Task: estimate the DFT (r2SCAN) result for an In atom (neighbours O at 2.11, 2.12, 2.15 and 2.16 Å; nearest metal Zn at 3.28 Å; 2.1 Å from the defect) with the most spin in its sphere at an O vacancy holding one H (charge 0; as H on metal; the missing O was bonded to 3 In; nearest metals In at 2.0 Å, In at 2.1 Å, In at 2.1 Å, Ga at 3.5 Å and In at 3.8 Å) in amorphous mixed oxide of indium, gallium and zinc in the atomic proportions 3:1:1 (remark: a learned potential made the glass; it may ionize in a larger cell; this form is never the stable one in HSE06).
Answer: net s spin on the atom (in its PAW sphere) 0.141 electrons, net p spin on the atom (in its PAW sphere) 0.070 electrons and net d spin on the atom (in its PAW sphere) 0.008 electrons

Task: estimate the DFT (r2SCAN) result for a Zn atom (neighbours O at 1.94, 1.97, 2.00, 2.23 and 2.45 Å; nearest metal Zn at 2.82 Å; 5.32 Å from the defect) at an O vacancy holding one H (charge 0; as H on metal; the missing O was bonded to 1 In, 1 Ga and 2 Zn; nearest metals Ga at 1.8 Å, Zn at 2.3 Å, In at 2.5 Å, Zn at 2.5 Å and Ga at 3.4 Å) in amorphous In-Ga-Zn oxide (In:Ga:Zn = 1:1:2) (remark: a learned potential made the glass; this form is never the stable one in HSE06).
Answer: net s spin on the atom (in its PAW sphere) 0.002 electrons, net p spin on the atom (in its PAW sphere) 0.003 electrons and net d spin on the atom (in its PAW sphere) 0.003 electrons

Task: estimate the DFT (r2SCAN) result for an In atom (neighbours O at 2.07, 2.11, 2.12, 2.18 and 2.24 Å; H at 2.43 Å; nearest metal Zn at 3.05 Å; 2.43 Å from the defect) at interstitial H (charge 0; as H on metal; nearest metals Zn at 1.8 Å, In at 2.4 Å, Zn at 2.5 Å, In at 2.9 Å and Ga at 3.2 Å) in InGaZnO<sub>4</sub> (amorphous, low density, 5.53 g/cm³) (remark: a learned potential made the glass; this form is never the stable one in HSE06).
Answer: net s spin on the atom (in its PAW sphere) -0.004 electrons, net p spin on the atom (in its PAW sphere) -0.004 electrons and net d spin on the atom (in its PAW sphere) 0.002 electrons

Q: What does HSE06 on r2SCAN geometries give for an In atom (neighbours O at 2.10, 2.15, 2.16, 2.20, 2.25 and 2.46 Å; nearest metal In at 3.13 Å; 5.1 Å from the defect) at an O vacancy (charge +1; the missing O was bonded to 2 In and 1 Ga; nearest metals In at 1.8 Å, In at 2.1 Å, Ga at 2.6 Å, Ga at 3.2 Å and Ga at 3.4 Å) in amorphous In-Ga oxide (In:Ga = 2:1) (remark: a learned potential made the glass; this form is never the stable one in HSE06)?
A: The net s spin on the atom (in its PAW sphere) is 0.005 electrons, the net p spin on the atom (in its PAW sphere) is 0.003 electrons and the net d spin on the atom (in its PAW sphere) is 0.001 electrons.

Q: What does DFT (r2SCAN) give for a Ga atom (neighbours O at 1.84, 1.89, 1.93, 2.03 and 2.07 Å; nearest metal Ga at 2.91 Å; 5.22 Å from the defect) at an O vacancy (charge +1; the missing O was bonded to 3 Ga; nearest metals Ga at 1.9 Å, Ga at 2.2 Å, Ga at 2.6 Å, Ga at 2.7 Å and Ga at 2.9 Å) in amorphous Ga2O3 (remark: a learned potential made the glass; this form is never the stable one in HSE06)?
A: The net s spin on the atom (in its PAW sphere) is 0.003 electrons, the net p spin on the atom (in its PAW sphere) is 0.001 electrons and the net d spin on the atom (in its PAW sphere) is 0.001 electrons.

Task: estimate the LAK on r2SCAN geometries result for an O atom (neighbours Zn at 2.06 Å (which has 4 O), In at 2.09 Å (6 O), In at 2.12 Å (5 O); 2.38 Å from the defect) at interstitial H (charge 0; as H on metal; nearest metals Zn at 1.7 Å, Zn at 1.9 Å, Zn at 2.7 Å, In at 3.0 Å and Zn at 3.1 Å) in amorphous In-Ga-Zn oxide (In:Ga:Zn = 3:1:2) (remark: a learned potential made the glass; the structure isn't a minimum in HSE06; this form is never the stable one in HSE06).
Answer: net s spin on the atom (in its PAW sphere) 0.007 electrons and net p spin on the atom (in its PAW sphere) 0.118 electrons

Task: estimate the HSE06 on r2SCAN geometries result for an In atom (neighbours O at 2.06, 2.13, 2.20, 2.26 and 2.33 Å; nearest metal Zn at 3.05 Å; 2.18 Å from the defect) with the most spin in its sphere at an O vacancy (charge +1; the missing O was bonded to 4 In; nearest metals In at 2.2 Å, In at 2.3 Å, In at 2.4 Å, In at 2.5 Å and In at 3.2 Å) in amorphous mixed oxide of indium, gallium and zinc in the atomic proportions 4:2:3 (remark: a learned potential made the glass; it may ionize in a larger cell; this form is never the stable one in HSE06).
Answer: net s spin on the atom (in its PAW sphere) 0.049 electrons, net p spin on the atom (in its PAW sphere) 0.020 electrons and net d spin on the atom (in its PAW sphere) 0.005 electrons

Q: What does HSE06 on r2SCAN geometries give for an O atom (neighbours Zn at 2.00 Å (which has 4 O), In at 2.07 Å (5 O), In at 2.18 Å (6 O), In at 2.20 Å (4 O); 2.6 Å from the defect) at an O vacancy (charge +1; the missing O was bonded to 2 In and 2 Zn; nearest metals Zn at 2.0 Å, In at 2.1 Å, In at 2.4 Å, Zn at 2.8 Å and In at 3.4 Å) in amorphous mixed oxide of indium, gallium and zinc in the atomic proportions 2:1:3 (remark: a learned potential made the glass; it may ionize in a larger cell; this form is never the stable one in HSE06)?
A: The net s spin on the atom (in its PAW sphere) is 0.008 electrons and the net p spin on the atom (in its PAW sphere) is 0.046 electrons.

Task: estimate the HSE06 on r2SCAN geometries result for an O atom (neighbours Ga at 1.87 Å (which has 4 O), Ga at 1.89 Å (3 O), Ga at 1.93 Å (4 O); 2.81 Å from the defect) at an O vacancy (charge +1; the missing O was bonded to 2 Ga and 1 Zn; nearest metals Ga at 1.8 Å, Zn at 2.1 Å, Ga at 2.6 Å, Zn at 3.2 Å and Ga at 3.5 Å) in amorphous Ga-Zn-O with Ga:Zn = 1:1 (remark: a learned potential made the glass; this form is never the stable one in HSE06).
Answer: net s spin on the atom (in its PAW sphere) 0.007 electrons and net p spin on the atom (in its PAW sphere) 0.038 electrons

Q: What does DFT (r2SCAN) give for a Zn atom (neighbours O at 1.89, 1.96 and 1.97 Å; nearest metal Zn at 2.58 Å; 1.96 Å from the defect) at an O vacancy holding one H (charge 0; as H on metal; the missing O was bonded to 4 Zn; nearest metals Zn at 2.0 Å, Zn at 2.0 Å, Zn at 2.0 Å, Zn at 2.2 Å and Zn at 3.2 Å) in amorphous mixed oxide of indium, gallium and zinc in the atomic proportions 1:3:6 (remark: a learned potential made the glass; it may ionize in a larger cell; this form is never the stable one in HSE06)?
A: The net s spin on the atom (in its PAW sphere) is 0.059 electrons, the net p spin on the atom (in its PAW sphere) is 0.054 electrons and the net d spin on the atom (in its PAW sphere) is 0.011 electrons.

Task: estimate the LAK on r2SCAN geometries result for a Ga atom (neighbours O at 1.82, 1.87, 1.90 and 1.93 Å; nearest metal Zn at 3.20 Å; 2.46 Å from the defect) at interstitial H (charge 0; as H on metal; nearest metals Zn at 1.8 Å, Ga at 2.5 Å, Ga at 2.9 Å, Ga at 3.0 Å and Ga at 3.1 Å) in amorphous mixed oxide of indium, gallium and zinc in the atomic proportions 1:2:1 (remark: a learned potential made the glass; this form is never the stable one in HSE06).
Answer: net s spin on the atom (in its PAW sphere) -0.003 electrons, net p spin on the atom (in its PAW sphere) -0.005 electrons and net d spin on the atom (in its PAW sphere) 0.000 electrons

Q: What does HSE06 on r2SCAN geometries give for an O atom (neighbours In at 2.12 Å (which has 5 O), In at 2.13 Å (3 O), Zn at 2.19 Å (5 O), In at 2.23 Å (6 O); 2.92 Å from the defect) at an O vacancy holding one H (charge 0; as H on metal; the missing O was bonded to 3 In; nearest metals In at 1.7 Å, Zn at 2.4 Å, In at 2.5 Å, Zn at 2.5 Å and Zn at 3.2 Å) in amorphous In-Zn-O with In:Zn = 2:1 (remark: a learned potential made the glass; the structure isn't a minimum in HSE06; it may ionize in a larger cell; this form is never the stable one in HSE06)?
A: The net s spin on the atom (in its PAW sphere) is 0.003 electrons and the net p spin on the atom (in its PAW sphere) is 0.034 electrons.

Task: estimate the LAK on r2SCAN geometries result for an O atom (neighbours Ga at 1.81 Å (which has 4 O), Zn at 1.88 Å (4 O), Ga at 1.88 Å (3 O); 2.51 Å from the defect) at an O vacancy holding one H (charge 0; as H on metal; the missing O was bonded to 2 Ga and 2 Zn; nearest metals Ga at 1.9 Å, Zn at 2.1 Å, Ga at 2.1 Å, Zn at 3.2 Å and Ga at 3.2 Å) in amorphous Ga-Zn oxide (Ga:Zn = 2:1) (remark: a learned potential made the glass; this form is never the stable one in HSE06).
Answer: net s spin on the atom (in its PAW sphere) 0.003 electrons and net p spin on the atom (in its PAW sphere) 0.035 electrons

Q: What does HSE06 on r2SCAN geometries give for a Ga atom (neighbours O at 1.85, 1.87, 1.92, 2.01 and 2.07 Å; nearest metal Ga at 2.80 Å; 5.24 Å from the defect) at an O vacancy (charge +1; the missing O was bonded to 2 In, 1 Ga and 1 Zn; nearest metals In at 2.0 Å, In at 2.0 Å, Ga at 2.2 Å, Zn at 2.5 Å and Zn at 3.6 Å) in amorphous mixed oxide of indium, gallium and zinc in the atomic proportions 1:3:2 (remark: a learned potential made the glass; this form is never the stable one in HSE06)?
A: The net s spin on the atom (in its PAW sphere) is 0.002 electrons, the net p spin on the atom (in its PAW sphere) is 0.002 electrons and the net d spin on the atom (in its PAW sphere) is 0.001 electrons.

Task: estimate the DFT (r2SCAN) result for an In atom (neighbours O at 2.01, 2.08 and 2.10 Å; nearest metal In at 3.16 Å; 1.67 Å from the defect) with the most spin in its sphere at an O vacancy (charge +1; the missing O was bonded to 3 In; nearest metals In at 1.7 Å, In at 2.2 Å, In at 2.3 Å, Ga at 3.1 Å and Zn at 3.4 Å) in amorphous In-Ga-Zn oxide (In:Ga:Zn = 2:3:1) (remark: a learned potential made the glass; this form is never the stable one in HSE06).
Answer: net s spin on the atom (in its PAW sphere) 0.091 electrons, net p spin on the atom (in its PAW sphere) 0.072 electrons and net d spin on the atom (in its PAW sphere) 0.008 electrons

Q: What does DFT (r2SCAN) give for an O atom (neighbours Ga at 1.87 Å (which has 3 O), Ga at 1.88 Å (5 O), Ga at 1.95 Å (5 O); 2.82 Å from the defect) at an O vacancy holding one H (charge 0; as H on metal; the missing O was bonded to 3 Ga; nearest metals Ga at 1.7 Å, Ga at 1.8 Å, Ga at 2.0 Å, Ga at 3.2 Å and Ga at 3.5 Å) in amorphous Ga-Zn-O with Ga:Zn = 5:1 (remark: a learned potential made the glass; this form is never the stable one in HSE06)?
A: The net s spin on the atom (in its PAW sphere) is 0.009 electrons and the net p spin on the atom (in its PAW sphere) is 0.037 electrons.

Task: estimate the HSE06 on r2SCAN geometries result for an H atom (neighbours Zn at 1.83 Å (which has 4 O), Zn at 2.09 Å (4 O); nearest O at 2.21 and 2.30 Å) with the most spin in its sphere at interstitial H (charge 0; as H on metal; nearest metals Zn at 1.8 Å, Zn at 2.1 Å, Ga at 2.4 Å, Zn at 2.4 Å and Zn at 2.9 Å) in amorphous In-Ga-Zn oxide (In:Ga:Zn = 1:1:4) (remark: a learned potential made the glass; this form is never the stable one in HSE06).
Answer: net s spin on the atom (in its PAW sphere) 0.276 electrons

Task: estimate the LAK on r2SCAN geometries result for a Ga atom (neighbours O at 1.79, 1.86, 1.91 and 1.93 Å; nearest metal Zn at 2.88 Å; 3.27 Å from the defect) at interstitial H (charge 0; as H on metal; nearest metals Zn at 1.7 Å, Zn at 2.0 Å, In at 3.1 Å, Ga at 3.1 Å and Zn at 3.3 Å) in amorphous In-Ga-Zn oxide (In:Ga:Zn = 2:1:2) (remark: a learned potential made the glass; the structure isn't a minimum in HSE06; this form is never the stable one in HSE06).
Answer: net s spin on the atom (in its PAW sphere) -0.002 electrons, net p spin on the atom (in its PAW sphere) -0.002 electrons and net d spin on the atom (in its PAW sphere) 0.001 electrons

Q: What does HSE06 on r2SCAN geometries give for a Ga atom (neighbours O at 1.82, 1.84, 1.86 and 1.91 Å; nearest metal Ga at 3.05 Å; 3.73 Å from the defect) at an O vacancy (charge +1; the missing O was bonded to 1 In and 2 Ga; nearest metals Ga at 1.6 Å, Ga at 1.7 Å, In at 2.6 Å, Ga at 3.3 Å and In at 3.7 Å) in amorphous In-Ga-O with In:Ga = 1:5 (remark: a learned potential made the glass; this form is never the stable one in HSE06)?
A: The net s spin on the atom (in its PAW sphere) is 0.003 electrons, the net p spin on the atom (in its PAW sphere) is 0.005 electrons and the net d spin on the atom (in its PAW sphere) is 0.001 electrons.

Task: estimate the DFT (r2SCAN) result for an O atom (neighbours Zn at 1.91 Å (which has 3 O), Zn at 1.99 Å (4 O), Zn at 2.14 Å (5 O), In at 2.24 Å (4 O); 3.3 Å from the defect) at an O vacancy holding one H (charge 0; as H on metal; the missing O was bonded to 1 In and 2 Zn; nearest metals Zn at 1.8 Å, Zn at 2.0 Å, In at 2.1 Å, In at 3.2 Å and Zn at 3.3 Å) in amorphous In-Zn oxide (In:Zn = 1:2) (remark: a learned potential made the glass; it may ionize in a larger cell; this form is never the stable one in HSE06).
Answer: net s spin on the atom (in its PAW sphere) 0.010 electrons and net p spin on the atom (in its PAW sphere) 0.037 electrons

Task: estimate the DFT (r2SCAN) result for an In atom (neighbours O at 2.08, 2.15, 2.15, 2.27 and 2.55 Å; nearest metal Zn at 3.13 Å; 2.15 Å from the defect) with the most spin in its sphere at an O vacancy (charge +1; the missing O was bonded to 2 In and 2 Ga; nearest metals In at 2.1 Å, Ga at 2.3 Å, In at 2.3 Å, Ga at 2.4 Å and In at 3.0 Å) in amorphous mixed oxide of indium, gallium and zinc in the atomic proportions 3:2:1 (remark: a learned potential made the glass; it may ionize in a larger cell; this form is never the stable one in HSE06).
Answer: net s spin on the atom (in its PAW sphere) 0.104 electrons, net p spin on the atom (in its PAW sphere) 0.050 electrons and net d spin on the atom (in its PAW sphere) 0.003 electrons

Task: estimate the HSE06 on r2SCAN geometries result for a Ga atom (neighbours O at 1.80, 1.84, 1.84 and 1.88 Å; nearest metal Ga at 2.95 Å; 2.62 Å from the defect) at interstitial H (charge 0; as H on metal; nearest metals Ga at 2.1 Å, Ga at 2.5 Å, In at 2.5 Å, Ga at 2.6 Å and Ga at 3.1 Å) in amorphous In-Ga-O with In:Ga = 1:2 (remark: a learned potential made the glass; this form is never the stable one in HSE06).
Answer: net s spin on the atom (in its PAW sphere) -0.001 electrons, net p spin on the atom (in its PAW sphere) -0.002 electrons and net d spin on the atom (in its PAW sphere) -0.001 electrons

Q: What does HSE06 on r2SCAN geometries give for an In atom (neighbours O at 2.10, 2.18, 2.32 and 2.35 Å; H at 2.04 Å; nearest metal Ga at 2.95 Å; 1.84 Å from the defect) at an O vacancy holding one H (charge 0; as H on metal; the missing O was bonded to 1 In, 1 Ga and 1 Zn; nearest metals Ga at 1.7 Å, In at 1.8 Å, Zn at 2.1 Å, Ga at 3.5 Å and Zn at 3.6 Å) in amorphous In-Ga-Zn oxide (In:Ga:Zn = 1:4:1) (remark: a learned potential made the glass; it may ionize in a larger cell; this form is never the stable one in HSE06)?
A: The net s spin on the atom (in its PAW sphere) is 0.066 electrons, the net p spin on the atom (in its PAW sphere) is 0.043 electrons and the net d spin on the atom (in its PAW sphere) is 0.010 electrons.

Task: estimate the LAK on r2SCAN geometries result for an In atom (neighbours O at 2.12, 2.18, 2.22, 2.25 and 2.30 Å; nearest metal Zn at 2.88 Å; 1.95 Å from the defect) with the most spin in its sphere at an O vacancy (charge +1; the missing O was bonded to 1 In and 2 Zn; nearest metals Zn at 1.8 Å, In at 2.0 Å, Zn at 2.3 Å, In at 3.1 Å and In at 3.6 Å) in amorphous In-Zn-O with In:Zn = 5:1 (remark: a learned potential made the glass; it may ionize in a larger cell; this form is never the stable one in HSE06).
Answer: net s spin on the atom (in its PAW sphere) 0.075 electrons, net p spin on the atom (in its PAW sphere) 0.069 electrons and net d spin on the atom (in its PAW sphere) 0.008 electrons

Task: estimate the HSE06 on r2SCAN geometries result for an O atom (neighbours In at 2.10 Å (which has 7 O), In at 2.10 Å (5 O), In at 2.17 Å (4 O), In at 2.28 Å (7 O); 2.95 Å from the defect) at an O vacancy (charge +1; the missing O was bonded to 3 In and 1 Ga; nearest metals Ga at 2.1 Å, In at 2.1 Å, In at 2.3 Å, In at 2.5 Å and Ga at 3.3 Å) in amorphous In-Ga-O with In:Ga = 1:1 (remark: a learned potential made the glass; this form is never the stable one in HSE06).
Answer: net s spin on the atom (in its PAW sphere) 0.008 electrons and net p spin on the atom (in its PAW sphere) 0.053 electrons

Task: estimate the LAK on r2SCAN geometries result for an O atom (neighbours Zn at 1.94 Å (which has 4 O), In at 2.11 Å (5 O), In at 2.17 Å (6 O), In at 2.17 Å (6 O); 2.59 Å from the defect) at interstitial H (charge 0; as H on metal; nearest metals Zn at 1.7 Å, In at 2.7 Å, In at 2.7 Å, In at 2.8 Å and In at 3.0 Å) in amorphous mixed oxide of indium, gallium and zinc in the atomic proportions 4:1:1 (remark: a learned potential made the glass; this form is never the stable one in HSE06).
Answer: net s spin on the atom (in its PAW sphere) 0.003 electrons and net p spin on the atom (in its PAW sphere) 0.051 electrons

Task: estimate the LAK on r2SCAN geometries result for a Zn atom (neighbours O at 1.94, 1.95, 1.97 and 1.99 Å; nearest metal Ga at 2.83 Å; 2.58 Å from the defect) at interstitial H (charge 0; as H on metal; nearest metals Zn at 1.8 Å, Zn at 1.8 Å, Zn at 2.0 Å, Zn at 2.6 Å and Ga at 2.8 Å) in amorphous Ga-Zn-O with Ga:Zn = 1:2 (remark: a learned potential made the glass; the structure isn't a minimum in HSE06; this form is never the stable one in HSE06).
Answer: net s spin on the atom (in its PAW sphere) -0.002 electrons, net p spin on the atom (in its PAW sphere) -0.003 electrons and net d spin on the atom (in its PAW sphere) 0.002 electrons

Task: estimate the DFT (r2SCAN) result for an O atom (neighbours Zn at 1.95 Å (which has 4 O), Zn at 1.98 Å (4 O), Zn at 2.02 Å (4 O), In at 2.27 Å (4 O); 2.96 Å from the defect) at an O vacancy (charge +1; the missing O was bonded to 2 In and 1 Zn; nearest metals Zn at 1.8 Å, In at 2.2 Å, In at 2.3 Å, Zn at 3.2 Å and Zn at 3.3 Å) in amorphous In-Zn-O with In:Zn = 1:3 (remark: a learned potential made the glass; it may ionize in a larger cell; this form is never the stable one in HSE06).
Answer: net s spin on the atom (in its PAW sphere) 0.007 electrons and net p spin on the atom (in its PAW sphere) 0.059 electrons